Crystal  Space group  Functional  Excess of the least direct gap over the band gap by DD-r2SCANH [eV]
CsYTe2  P63/mmc  DD-r²SCANH with spin-orbit coupling  0.80
Hf1 O6 Pb2 Ti1  P4mm  DD-r²SCANH with spin-orbit coupling  0.44
La3 Na1 O6 Zn1  R3̄c  DD-r²SCANH with spin-orbit coupling  0.02
C2 Cu1 Na1  P4/mmm  DD-r²SCANH with spin-orbit coupling  0.14